Relaxed structures from a DFT study of these cases:
- an S vacancy with added 2 H near the interface of amorphous SiO2 on monolayer MoS2
- an S vacancy near the interface of amorphous SiO2 on monolayer MoS2

They can include metastable forms and reference structures, such as a clean host or a free molecule. Learned potentials proposed many of the starting structures, and made any amorphous part.

A periodic cell (H10Mo16O86S31Si41, charge +1, net moment 1 μB), relaxed in r2SCAN+rVV10:
184
Lattice="12.6898 0 0 0 10.9897 0 0 0 22.2049" pbc="T T T"
S 4.051 0.003 1.515
S 8.802 2.748 1.521
S 2.461 2.76 1.539
S 5.664 2.757 1.5
S 11.943 2.758 1.487
S 7.216 5.501 1.541
S 10.389 5.512 1.531
S 8.805 8.25 1.537
S 0.865 10.987 1.509
S 7.209 10.984 1.538
S 10.389 10.977 1.527
S 0.909 5.502 1.56
S 4.018 5.496 1.565
S 5.615 8.243 1.556
S 11.987 8.237 1.555
S 2.472 8.263 1.603
Mo 0.806 1.863 3.032
Mo 4.111 1.869 3.041
Mo 7.226 1.837 3.089
Mo 10.383 1.834 3.08
Mo 5.632 4.583 3.089
Mo 8.809 4.575 3.087
Mo 11.973 4.592 3.072
Mo 0.879 7.332 3.129
Mo 4.045 7.327 3.135
Mo 7.221 7.333 3.094
Mo 10.389 7.334 3.1
Mo 2.461 10.139 3.111
Mo 5.622 10.088 3.104
Mo 8.799 10.07 3.091
Mo 11.981 10.084 3.093
Mo 2.468 4.525 3.155
H 1.598 3.13 4.07
H 3.28 3.104 4.104
S 0.87 0.089 4.637
S 4.04 0.096 4.638
S 8.811 2.747 4.648
S 5.65 2.756 4.648
S 11.96 2.767 4.614
S 7.222 5.496 4.646
S 10.392 5.496 4.642
S 10.378 10.986 4.631
S 7.22 0.006 4.653
S 0.869 5.478 4.681
S 4.049 5.475 4.689
S 8.799 8.243 4.656
S 2.46 8.291 4.679
S 5.647 8.251 4.661
S 11.971 8.256 4.668
O 11.153 1.409 7.093
H 4.531 8.594 7.223
O 4.551 9.546 7.349
H 10.761 0.62 7.484
O 10.98 4.002 7.657
H 12.009 6.923 7.726
H 10.195 8.341 7.688
O 9.646 9.143 7.692
O 11.083 6.69 7.848
O 0.637 2.767 7.911
Si 11.695 2.603 8.044
O 7.153 9.852 7.966
Si 5.621 10.097 8.444
O 5.271 0.668 8.642
Si 10.832 5.281 8.657
Si 8.383 9.086 8.707
O 3.092 2.148 8.841
O 7.993 7.564 9.087
Si 1.542 2.34 9.207
O 9.315 5.315 9.194
O 5.503 3.134 9.418
Si 4.556 1.838 9.489
O 6.603 5.415 9.469
O 11.377 2.255 9.608
O 0.901 0.919 9.734
O 11.989 5.12 9.769
Si 8.023 6.118 9.78
O 5.509 9.3 9.839
O 8.71 9.84 10.093
O 4.039 5.122 10.235
Si 5.528 4.506 10.267
Si 12.122 1.068 10.44
O 1.307 3.457 10.374
O 1.637 6.055 10.429
O 11.169 10.752 10.378
Si 0.578 4.864 10.722
O 3.684 7.641 10.659
Si 3.13 6.189 11.029
Si 4.513 8.942 11.047
Si 9.673 10.703 11.027
O 9.098 1.237 11.114
O 4.406 1.532 11.068
O 3.445 10.135 11.274
O 8.119 6.075 11.394
O 5.86 4.361 11.852
O 12.416 1.468 11.981
O 10.561 5.97 11.99
Si 3.732 0.504 12.115
O 9.133 3.662 12.172
O 0.181 4.985 12.302
O 6.967 2.136 12.399
Si 8.591 2.143 12.363
Si 9.142 5.284 12.36
O 5.434 8.741 12.367
O 0.727 10.076 12.49
O 9.711 10.087 12.53
O 2.348 1.15 12.631
O 3.123 5.965 12.64
O 12.525 7.605 12.739
Si 0.824 0.668 12.868
Si 11.88 6.133 12.911
Si 6.048 3.297 13.05
O 4.755 0.088 13.305
Si 0.686 8.774 13.447
Si 5.765 9.824 13.538
O 7.289 10.33 13.505
O 9.056 1.332 13.708
O 4.643 2.785 13.684
O 2.21 8.234 13.67
Si 8.841 10.699 13.773
O 8.861 5.597 13.909
Si 2.769 6.746 14.016
O 6.864 3.908 14.321
O 0.44 0.881 14.413
O 11.397 6.005 14.455
O 1.58 6.021 14.875
O 4.126 6.838 14.909
O 0.051 9.281 14.866
O 5.517 9.114 14.956
Si 9.889 6.044 15.069
Si 4.042 2.854 15.195
O 2.796 3.848 15.194
O 9.344 10.085 15.163
O 9.304 7.474 15.539
Si 0.262 10.738 15.558
O 3.548 1.405 15.706
Si 4.8 7.972 15.843
Si 6.747 3.679 15.923
Si 1.781 4.829 15.962
O 5.17 3.434 16.218
O 9.905 4.998 16.302
Si 9.231 8.911 16.264
O 7.578 2.357 16.392
O 0.486 3.955 16.443
O 1.614 10.713 16.438
O 11.738 0.225 16.47
O 3.644 8.692 16.721
O 7.346 4.92 16.789
Si 2.657 0.851 16.936
O 5.913 7.407 16.898
O 7.847 9.152 17.1
O 10.51 8.929 17.238
O 2.425 5.454 17.322
Si 8.824 4.913 17.503
O 9.587 1.122 17.572
O 1.872 2.063 17.659
Si 11.146 0.844 17.83
Si 8.339 2.102 17.813
Si 0.593 3.059 17.819
Si 6.656 8.421 17.947
O 3.626 0.099 17.988
Si 3.84 9.488 18.121
O 11.957 2.21 18.173
O 8.925 3.531 18.338
O 9.137 6.152 18.469
O 5.429 9.345 18.532
H 6.73 0.819 18.728
O 12.646 8.515 18.738
Si 11.134 9.104 18.715
O 7.324 1.544 18.942
Si 2.094 5.26 18.912
O 0.954 4.091 19.018
O 11.248 10.708 19.009
O 2.71 8.908 19.124
O 7.389 7.827 19.264
H 4.003 4.197 19.359
O 1.53 6.609 19.571
Si 8.869 7.243 19.63
Si 1.309 8.206 19.587
O 3.441 4.882 19.73
O 10.083 8.329 19.699
O 8.826 6.572 21.103
O 0.97 8.75 21.078
H 8.116 5.944 21.265
H 1.723 8.834 21.671

A periodic cell (H10Mo16O86S31Si41), relaxed in r2SCAN+rVV10:
184
Lattice="12.6898 0 0 0 10.9897 0 0 0 22.2049" pbc="T T T"
S 0.756 0.02 1.496
S 3.973 0.002 1.477
S 7.131 0.02 1.538
S 10.29 0.019 1.54
S 5.53 2.739 1.521
S 8.716 2.747 1.548
S 11.902 2.739 1.526
S 2.365 2.769 1.502
S 0.728 5.536 1.459
S 3.997 5.517 1.465
S 7.13 5.485 1.539
S 10.292 5.497 1.536
S 2.377 8.24 1.514
S 5.564 8.257 1.512
S 8.715 8.265 1.535
S 11.852 8.267 1.52
Mo 3.893 1.772 3.037
Mo 2.35 4.67 2.994
Mo 3.967 7.327 3.049
Mo 2.369 10.088 3.036
Mo 0.855 1.794 3.058
Mo 7.113 1.841 3.098
Mo 10.313 1.842 3.1
Mo 5.512 4.581 3.074
Mo 8.716 4.576 3.098
Mo 11.905 4.597 3.066
Mo 0.764 7.342 3.051
Mo 7.135 7.331 3.078
Mo 10.292 7.336 3.087
Mo 5.534 10.086 3.077
Mo 8.706 10.083 3.098
Mo 11.885 10.09 3.087
H 2.402 1.887 4.114
H 2.285 3.58 4.279
S 0.812 0.004 4.633
S 3.922 0.001 4.62
S 10.294 0.004 4.641
S 5.445 2.736 4.611
S 11.979 2.759 4.595
S 0.793 5.516 4.607
S 3.92 5.497 4.603
S 7.11 5.49 4.636
S 10.311 5.494 4.637
S 5.538 8.236 4.612
S 8.706 8.242 4.65
S 2.369 8.255 4.596
S 11.888 8.25 4.636
S 7.11 0.01 4.652
S 8.714 2.75 4.662
H 4.865 8.835 6.811
O 11.22 1.344 7.118
H 11.85 6.693 7.246
O 4.643 9.617 7.328
H 10.807 0.557 7.488
O 11.013 3.953 7.667
H 10.278 8.368 7.712
O 11.064 6.635 7.8
O 9.74 9.176 7.762
O 0.679 2.737 7.931
Si 11.738 2.557 8.045
O 7.229 9.86 8.009
Si 5.687 10.1 8.458
Si 10.862 5.246 8.642
Si 8.454 9.086 8.74
O 5.342 0.659 8.753
O 3.136 2.128 8.883
O 8.07 7.556 9.094
Si 1.582 2.324 9.227
O 9.362 5.288 9.234
O 5.532 3.153 9.443
Si 4.601 1.847 9.537
O 6.645 5.425 9.485
O 11.418 2.233 9.621
O 0.948 0.905 9.772
O 12.014 5.106 9.769
Si 8.073 6.113 9.788
O 5.537 9.252 9.825
O 8.75 9.816 10.151
Si 5.562 4.529 10.282
O 4.082 5.162 10.254
O 1.342 3.451 10.387
O 1.66 6.048 10.445
O 11.212 10.739 10.419
Si 12.163 1.058 10.46
Si 0.601 4.856 10.719
O 3.662 7.673 10.723
Si 3.146 6.201 11.05
Si 4.543 8.956 11.046
O 9.136 1.231 11.14
O 4.445 1.59 11.129
Si 9.717 10.696 11.062
O 3.509 10.181 11.267
O 8.151 6.08 11.407
O 5.889 4.376 11.872
O 12.451 1.466 12.003
O 10.593 5.985 12
Si 3.776 0.529 12.143
O 9.174 3.666 12.182
O 0.203 4.979 12.304
O 7.003 2.148 12.408
Si 8.627 2.15 12.376
Si 9.178 5.29 12.365
O 5.47 8.759 12.367
O 0.775 10.076 12.51
O 9.758 10.097 12.573
O 2.385 1.154 12.666
O 3.139 5.953 12.662
O 12.572 7.604 12.751
Si 0.861 0.669 12.887
Si 11.916 6.136 12.914
Si 6.079 3.306 13.061
O 4.786 0.091 13.338
Si 0.727 8.773 13.464
Si 5.801 9.827 13.546
O 7.321 10.345 13.513
O 9.083 1.348 13.73
O 4.678 2.79 13.707
O 2.248 8.231 13.698
Si 8.87 10.715 13.797
O 8.897 5.597 13.916
Si 2.8 6.739 14.037
O 6.898 3.911 14.334
O 0.469 0.879 14.431
O 11.431 6.015 14.46
O 1.614 6.021 14.906
O 4.163 6.83 14.923
O 0.084 9.279 14.88
O 5.57 9.097 14.958
Si 9.922 6.055 15.074
Si 4.082 2.856 15.219
O 2.841 3.857 15.228
O 9.356 10.103 15.193
O 9.329 7.486 15.533
Si 0.291 10.735 15.575
O 3.578 1.408 15.725
Si 6.79 3.678 15.935
Si 4.839 7.968 15.851
Si 1.819 4.831 15.995
O 5.216 3.424 16.239
O 9.943 5.013 16.308
Si 9.249 8.914 16.277
O 7.628 2.358 16.398
O 11.764 0.222 16.48
O 0.524 3.949 16.464
O 1.644 10.716 16.455
O 3.684 8.703 16.716
O 7.387 4.92 16.797
O 5.941 7.398 16.914
Si 2.69 0.85 16.956
O 7.865 9.146 17.114
O 10.529 8.931 17.242
O 2.452 5.454 17.358
Si 8.864 4.92 17.512
O 9.619 1.113 17.596
O 1.908 2.061 17.683
Si 11.179 0.833 17.849
Si 8.38 2.107 17.827
Si 0.625 3.054 17.842
O 3.659 0.094 18.001
Si 6.682 8.411 17.969
Si 3.866 9.48 18.13
O 11.99 2.2 18.185
O 8.976 3.536 18.338
O 9.17 6.162 18.472
O 5.453 9.334 18.547
O 12.681 8.503 18.685
Si 11.168 9.09 18.716
H 6.783 0.821 18.768
O 7.354 1.571 18.953
O 0.978 4.084 19.041
Si 2.116 5.258 18.951
O 11.288 10.694 19.019
O 2.728 8.892 19.111
O 7.419 7.822 19.281
H 3.948 4.104 19.524
O 1.549 6.611 19.594
Si 1.32 8.208 19.583
Si 8.9 7.237 19.652
O 10.122 8.316 19.699
O 3.453 4.885 19.78
O 0.921 8.79 21.033
O 8.865 6.564 21.113
H 8.083 6.076 21.388
H 1.57 8.703 21.744

A periodic cell (H10Mo16O86S31Si41), relaxed in r2SCAN+rVV10:
184
Lattice="12.6898 0 0 0 10.9897 0 0 0 22.2049" pbc="T T T"
H 2.325 2.799 0.148
S 5.621 2.793 1.439
S 0.773 5.581 1.438
S 3.983 10.943 1.431
S 7.156 0.019 1.494
S 10.322 0.029 1.513
S 0.789 0.054 1.493
S 2.396 2.787 1.506
S 8.749 2.771 1.503
S 11.877 2.774 1.453
S 3.955 5.521 1.477
S 7.139 5.516 1.503
S 10.299 5.543 1.495
S 5.566 8.249 1.497
S 2.388 8.267 1.53
S 8.732 8.284 1.514
S 11.89 8.286 1.517
Mo 4.028 1.804 2.92
Mo 7.15 1.859 3.041
Mo 0.783 1.968 2.994
Mo 2.268 4.613 2.968
Mo 5.54 4.58 3.034
Mo 11.903 4.624 3.016
Mo 3.971 7.336 3.047
Mo 2.403 10.127 3.04
Mo 5.553 10.093 3.039
Mo 10.337 1.87 3.063
Mo 8.73 4.603 3.055
Mo 7.148 7.347 3.058
Mo 0.786 7.351 3.064
Mo 10.312 7.365 3.068
Mo 8.729 10.104 3.066
Mo 11.912 10.116 3.062
H 2.752 2.472 3.972
S 7.129 0.033 4.608
S 10.319 0.03 4.608
S 0.831 0.134 4.57
S 3.964 0.077 4.573
S 5.505 2.748 4.569
S 8.735 2.772 4.615
S 11.961 2.836 4.598
S 3.889 5.448 4.556
S 0.782 5.472 4.618
S 7.122 5.503 4.603
S 10.319 5.518 4.6
S 2.39 8.284 4.603
S 5.554 8.253 4.597
S 8.721 8.269 4.626
S 11.908 8.279 4.631
H 4.879 8.877 6.757
O 11.218 1.366 7.099
H 11.793 6.673 7.192
O 4.634 9.626 7.312
H 10.804 0.573 7.454
O 10.998 3.963 7.674
H 10.266 8.369 7.718
O 11.047 6.641 7.8
O 9.726 9.177 7.764
O 0.67 2.752 7.935
Si 11.729 2.568 8.041
O 7.217 9.867 8.009
Si 5.672 10.104 8.447
Si 10.848 5.256 8.647
Si 8.44 9.091 8.741
O 5.327 0.662 8.755
O 3.128 2.141 8.891
O 8.052 7.564 9.101
Si 1.572 2.333 9.228
O 9.35 5.298 9.247
Si 4.592 1.849 9.541
O 5.529 3.152 9.456
O 6.631 5.429 9.498
O 11.405 2.232 9.615
O 0.94 0.911 9.769
O 11.999 5.116 9.775
Si 8.058 6.121 9.796
O 5.514 9.252 9.811
O 8.738 9.822 10.152
Si 5.553 4.528 10.294
O 4.069 5.153 10.268
O 1.326 3.455 10.393
O 11.204 10.74 10.417
Si 12.154 1.06 10.454
O 1.649 6.051 10.453
Si 0.587 4.861 10.723
O 3.658 7.667 10.733
Si 4.535 8.955 11.041
O 9.13 1.234 11.143
O 4.436 1.587 11.134
Si 3.135 6.197 11.058
Si 9.709 10.699 11.06
O 3.498 10.176 11.271
O 8.136 6.088 11.416
O 5.88 4.376 11.885
O 12.442 1.465 12
O 10.578 5.99 12.006
Si 3.766 0.525 12.145
O 9.161 3.67 12.186
O 0.19 4.981 12.309
O 6.996 2.146 12.417
Si 8.62 2.152 12.38
Si 9.164 5.294 12.369
O 5.472 8.765 12.357
O 0.766 10.075 12.514
O 9.753 10.1 12.573
O 2.376 1.152 12.67
O 3.124 5.951 12.671
O 12.559 7.605 12.758
Si 0.85 0.67 12.886
Si 11.903 6.136 12.918
Si 6.072 3.302 13.071
O 4.776 0.087 13.342
Si 0.715 8.775 13.47
Si 5.799 9.828 13.541
O 7.316 10.351 13.514
O 9.08 1.35 13.734
O 4.672 2.785 13.719
O 2.234 8.23 13.709
Si 8.867 10.717 13.798
O 8.883 5.597 13.921
Si 2.789 6.739 14.045
O 6.89 3.905 14.347
O 0.458 0.883 14.43
O 11.42 6.012 14.465
O 1.608 6.018 14.921
O 4.154 6.83 14.928
O 0.069 9.284 14.884
O 5.572 9.09 14.95
Si 9.912 6.051 15.077
Si 4.073 2.849 15.23
O 2.831 3.849 15.24
O 9.35 10.101 15.193
O 9.321 7.483 15.54
Si 0.275 10.742 15.575
O 3.57 1.402 15.741
Si 4.836 7.97 15.847
Si 6.781 3.671 15.947
Si 1.811 4.826 16.004
O 5.206 3.419 16.253
O 9.93 5.006 16.309
Si 9.246 8.914 16.278
O 7.621 2.353 16.414
O 11.746 0.234 16.476
O 0.513 3.951 16.476
O 1.623 10.72 16.463
O 3.682 8.714 16.708
O 7.374 4.914 16.811
O 5.934 7.4 16.915
Si 2.674 0.847 16.967
O 7.863 9.147 17.118
O 10.53 8.931 17.241
O 2.449 5.444 17.37
Si 8.856 4.918 17.517
O 9.604 1.103 17.622
O 1.895 2.061 17.695
Si 8.372 2.107 17.844
Si 11.169 0.828 17.855
Si 0.61 3.052 17.85
O 3.634 0.089 18.019
Si 6.676 8.413 17.969
Si 3.859 9.476 18.131
O 11.976 2.198 18.195
O 8.973 3.536 18.346
O 9.164 6.165 18.468
O 5.447 9.337 18.545
O 12.678 8.482 18.692
Si 11.169 9.081 18.716
H 6.791 0.815 18.806
O 7.341 1.584 18.973
Si 2.105 5.247 18.959
O 11.299 10.684 19.018
O 0.96 4.08 19.055
O 2.728 8.864 19.107
O 7.409 7.822 19.282
H 4.055 4.23 19.361
O 1.542 6.593 19.62
Si 1.318 8.194 19.592
Si 8.891 7.237 19.651
O 10.116 8.314 19.697
O 3.44 4.836 19.782
O 0.925 8.792 21.034
O 8.858 6.559 21.107
H 8.065 6.103 21.406
H 1.57 8.721 21.751

A periodic cell (H10Mo16O86S31Si41, charge +3, net moment 1 μB), relaxed in r2SCAN+rVV10:
184
Lattice="12.6898 0 0 0 10.9897 0 0 0 22.2049" pbc="T T T"
S 0.785 0.057 1.333
S 3.987 0.062 1.334
S 2.387 2.796 1.268
S 5.553 2.766 1.338
S 11.911 2.755 1.332
S 0.825 5.544 1.321
S 3.95 5.545 1.33
S 7.143 0.034 1.384
S 10.311 0.024 1.379
S 8.73 2.767 1.382
S 7.139 5.524 1.383
S 10.324 5.522 1.378
S 2.4 8.279 1.368
S 5.556 8.284 1.384
S 8.731 8.277 1.388
S 11.902 8.274 1.374
Mo 0.838 1.895 2.86
Mo 3.933 1.905 2.86
Mo 7.131 1.865 2.935
Mo 10.331 1.857 2.931
Mo 2.385 4.587 2.855
Mo 5.52 4.6 2.9
Mo 8.737 4.601 2.93
Mo 11.943 4.595 2.888
Mo 0.811 7.363 2.914
Mo 3.96 7.359 2.93
Mo 7.147 7.357 2.933
Mo 10.321 7.352 2.93
Mo 2.381 10.143 2.887
Mo 5.547 10.129 2.928
Mo 8.728 10.102 2.942
Mo 11.912 10.111 2.923
H 2.394 2.793 3.84
S 0.828 0.097 4.44
S 3.926 0.108 4.439
S 11.978 2.785 4.432
S 0.837 5.484 4.44
S 3.928 5.482 4.448
S 7.134 0.039 4.492
S 10.325 0.026 4.477
S 5.487 2.788 4.453
S 8.737 2.774 4.484
S 7.123 5.507 4.468
S 10.349 5.503 4.467
S 2.38 8.31 4.466
S 5.547 8.28 4.476
S 8.734 8.261 4.489
S 11.918 8.272 4.476
H 5.103 9.082 6.538
H 4.278 10.429 6.726
O 11.245 1.46 6.99
O 4.744 9.714 7.203
H 10.874 0.655 7.369
O 11.04 4.008 7.675
H 10.243 8.255 7.713
O 9.67 9.045 7.677
Si 11.757 2.6 8.039
O 0.702 2.759 7.951
O 11.185 6.681 7.995
O 7.211 9.816 8.024
H 12.08 6.995 8.165
Si 5.765 10.156 8.602
Si 10.869 5.24 8.737
O 5.311 0.673 8.778
Si 8.467 9.017 8.759
O 3.127 2.095 8.915
O 8.023 7.523 9.136
O 9.331 5.268 9.216
Si 1.566 2.301 9.268
O 5.516 3.151 9.518
Si 4.569 1.872 9.63
O 11.396 2.17 9.568
O 6.623 5.405 9.556
O 0.924 0.863 9.736
O 5.349 9.142 9.726
Si 8.06 6.074 9.846
O 11.987 5.01 9.869
O 8.746 9.817 10.114
O 4.072 5.148 10.345
Si 12.144 1.01 10.446
Si 5.554 4.523 10.389
O 11.186 10.699 10.398
O 1.324 3.384 10.456
O 1.629 5.977 10.498
Si 0.583 4.786 10.824
O 3.569 7.646 10.805
Si 3.099 6.155 11.143
Si 4.459 8.922 11.083
Si 9.703 10.681 11.075
O 9.11 1.207 11.151
O 4.435 1.562 11.196
O 3.483 10.186 11.272
O 8.177 6.054 11.451
O 12.431 1.417 11.985
O 5.89 4.358 11.967
O 10.607 5.95 12.062
Si 3.74 0.504 12.211
O 9.17 3.636 12.206
O 5.503 8.783 12.303
Si 8.617 2.123 12.409
O 0.2 4.924 12.4
Si 9.191 5.254 12.425
O 6.991 2.125 12.455
O 0.762 10.038 12.557
O 9.737 10.056 12.567
O 2.346 1.135 12.694
O 3.083 5.912 12.746
O 12.586 7.561 12.823
Si 0.821 0.636 12.917
Si 11.919 6.1 12.999
Si 6.081 3.272 13.155
O 4.748 0.036 13.388
Si 0.721 8.749 13.537
O 7.314 10.344 13.508
Si 5.808 9.798 13.55
O 9.098 1.31 13.745
O 4.668 2.777 13.795
O 2.246 8.211 13.773
Si 8.868 10.681 13.809
O 8.894 5.554 13.971
Si 2.775 6.712 14.127
O 6.924 3.836 14.426
O 0.416 0.868 14.452
O 11.423 5.987 14.536
O 5.612 9.002 14.924
O 0.071 9.276 14.941
O 1.596 6.016 15.02
O 4.157 6.781 14.981
Si 9.912 6.011 15.138
O 9.351 10.051 15.196
Si 4.083 2.845 15.32
O 2.891 3.903 15.392
O 9.309 7.435 15.609
Si 0.252 10.745 15.62
O 3.529 1.405 15.791
Si 4.86 7.932 15.869
Si 6.815 3.606 16.028
Si 1.819 4.847 16.128
O 5.249 3.339 16.341
Si 9.232 8.886 16.303
O 9.943 4.958 16.365
O 11.715 0.236 16.519
O 7.674 2.303 16.509
O 1.584 10.748 16.532
O 0.54 3.939 16.587
O 3.717 8.728 16.7
O 7.391 4.863 16.888
Si 2.661 0.85 17.037
O 5.946 7.379 16.957
O 7.857 9.144 17.145
O 10.512 8.921 17.28
O 2.396 5.513 17.509
Si 8.877 4.872 17.574
O 9.623 1.054 17.8
O 1.928 2.062 17.819
Si 11.201 0.804 17.932
Si 8.396 2.077 17.954
Si 0.634 3.041 17.959
Si 6.681 8.404 18.001
O 3.629 0.065 18.068
Si 3.868 9.455 18.138
O 12.01 2.164 18.298
O 9.003 3.513 18.445
O 9.188 6.128 18.525
O 5.443 9.305 18.597
O 12.681 8.395 18.705
Si 11.187 9.04 18.728
H 6.705 0.901 18.843
O 7.343 1.579 19.082
Si 2.084 5.257 19.093
O 2.723 8.811 19.094
O 11.397 10.629 19.077
O 0.952 4.077 19.176
O 7.441 7.829 19.318
H 4.029 4.239 19.453
Si 1.326 8.17 19.614
Si 8.916 7.231 19.66
O 1.533 6.586 19.839
O 10.14 8.306 19.758
O 3.435 4.85 19.899
H 0.619 9.741 20.984
H 8.404 5.666 21.102
O 8.854 6.517 21.13
O 0.989 8.856 21.075

A periodic cell (H10Mo16O86S31Si41, net moment 2 μB), relaxed in r2SCAN+rVV10:
184
Lattice="12.6898 0 0 0 10.9897 0 0 0 22.2049" pbc="T T T"
S 2.404 2.758 1.414
S 7.154 0.008 1.541
S 8.748 2.749 1.531
S 5.591 2.764 1.494
S 11.903 2.754 1.484
S 0.804 5.512 1.489
S 3.997 5.509 1.495
S 7.167 5.505 1.536
S 10.332 5.505 1.531
S 11.912 8.24 1.542
S 8.749 8.26 1.547
S 0.805 10.971 1.495
S 3.982 10.984 1.509
S 10.33 10.987 1.534
S 2.404 8.234 1.557
S 5.575 8.247 1.55
Mo 0.837 1.841 2.988
Mo 3.969 1.87 3
Mo 2.398 4.562 2.999
Mo 7.151 1.846 3.085
Mo 10.344 1.837 3.079
Mo 5.563 4.583 3.07
Mo 8.752 4.579 3.088
Mo 11.932 4.579 3.058
Mo 0.812 7.311 3.09
Mo 3.979 7.307 3.092
Mo 7.174 7.331 3.099
Mo 10.332 7.331 3.097
Mo 2.385 10.087 3.078
Mo 5.562 10.093 3.089
Mo 8.741 10.08 3.098
Mo 11.925 10.08 3.087
H 2.393 2.769 3.928
S 7.148 0.021 4.648
S 10.335 0.004 4.628
S 0.834 0.069 4.621
S 3.938 0.092 4.606
S 8.755 2.749 4.644
S 5.511 2.762 4.618
S 11.994 2.754 4.59
S 0.844 5.434 4.621
S 3.945 5.432 4.62
S 7.156 5.485 4.638
S 10.349 5.484 4.63
S 2.393 8.243 4.639
S 5.566 8.234 4.63
S 8.751 8.247 4.66
S 11.927 8.241 4.653
H 5.204 9.021 6.409
H 4.443 10.434 6.392
H 11.558 6.585 6.965
O 4.851 9.745 7.035
O 11.043 1.387 7.153
H 10.919 0.485 7.463
O 10.958 3.962 7.679
H 10.285 8.339 7.731
O 11.011 6.64 7.758
O 9.775 9.165 7.835
O 0.619 2.715 7.91
Si 11.672 2.562 8.048
O 7.271 9.917 8.066
Si 5.742 10.183 8.432
Si 10.818 5.269 8.626
O 5.279 0.694 8.694
Si 8.488 9.087 8.793
O 3.095 2.15 8.864
O 8.009 7.584 9.122
Si 1.531 2.341 9.204
O 9.328 5.321 9.255
O 5.506 3.17 9.438
Si 4.551 1.889 9.525
O 6.605 5.446 9.502
O 11.411 2.258 9.645
O 5.285 9.164 9.559
O 0.935 0.915 9.771
O 11.97 5.152 9.756
Si 8.035 6.13 9.806
O 8.741 9.812 10.21
Si 5.534 4.54 10.299
O 4.045 5.152 10.277
O 1.298 3.474 10.356
O 11.204 10.753 10.415
Si 12.153 1.073 10.468
O 1.626 6.059 10.459
Si 0.55 4.875 10.704
O 3.632 7.649 10.811
Si 4.502 8.959 10.96
O 4.435 1.581 11.105
Si 3.102 6.172 11.089
Si 9.726 10.715 11.089
O 9.126 1.241 11.153
O 3.494 10.191 11.215
O 8.106 6.1 11.425
O 5.865 4.368 11.882
O 12.449 1.457 12.015
O 10.551 6.016 12.001
Si 3.764 0.521 12.126
O 5.605 8.873 12.143
O 9.148 3.687 12.175
O 0.151 4.976 12.289
O 6.992 2.15 12.415
Si 8.617 2.169 12.386
Si 9.144 5.31 12.372
O 0.782 10.063 12.517
O 9.8 10.132 12.602
O 2.38 1.145 12.655
O 3.083 5.896 12.692
O 12.552 7.602 12.753
Si 0.857 0.656 12.895
Si 11.88 6.14 12.911
Si 6.062 3.3 13.077
O 4.78 0.059 13.303
Si 5.848 9.827 13.444
Si 0.717 8.76 13.473
O 7.347 10.391 13.488
O 9.093 1.383 13.743
O 4.661 2.772 13.711
O 2.232 8.198 13.704
Si 8.892 10.748 13.814
O 8.864 5.602 13.923
Si 2.765 6.703 14.064
O 6.879 3.902 14.348
O 0.476 0.866 14.439
O 11.402 6.009 14.456
O 5.614 8.977 14.781
O 1.581 6.007 14.948
O 4.141 6.789 14.927
O 0.075 9.271 14.886
Si 9.897 6.057 15.078
Si 4.059 2.843 15.227
O 2.824 3.852 15.237
O 9.354 10.121 15.206
O 9.316 7.497 15.523
Si 0.281 10.726 15.587
O 3.547 1.395 15.722
Si 4.865 7.956 15.782
Si 6.772 3.659 15.952
Si 1.802 4.811 16.029
O 5.198 3.401 16.244
O 9.918 5.011 16.305
Si 9.248 8.92 16.28
O 7.613 2.339 16.406
O 11.748 0.22 16.477
O 0.506 3.929 16.488
O 1.626 10.703 16.476
O 3.748 8.783 16.61
O 7.368 4.9 16.814
O 5.955 7.405 16.864
Si 2.673 0.841 16.968
O 7.861 9.157 17.107
O 10.53 8.918 17.24
O 2.441 5.422 17.392
Si 8.852 4.904 17.52
O 9.601 1.086 17.603
O 1.893 2.048 17.698
Si 8.369 2.088 17.836
Si 11.163 0.813 17.857
Si 0.605 3.035 17.866
Si 6.68 8.401 17.948
O 3.654 0.09 18.005
Si 3.876 9.474 18.077
O 11.97 2.18 18.199
O 8.976 3.515 18.333
O 9.167 6.142 18.477
O 5.451 9.318 18.523
O 12.674 8.477 18.69
Si 11.165 9.068 18.721
H 6.792 0.795 18.814
O 7.343 1.567 18.967
Si 2.1 5.227 18.988
O 2.73 8.824 19.001
O 11.285 10.671 19.019
O 0.957 4.059 19.069
O 7.41 7.801 19.256
O 1.538 6.589 19.612
Si 1.332 8.189 19.566
H 3.832 3.988 19.702
Si 8.886 7.219 19.654
O 10.109 8.298 19.693
O 3.428 4.849 19.824
O 0.993 8.824 21.003
O 8.844 6.557 21.114
H 8.053 6.113 21.434
H 1.622 8.714 21.729
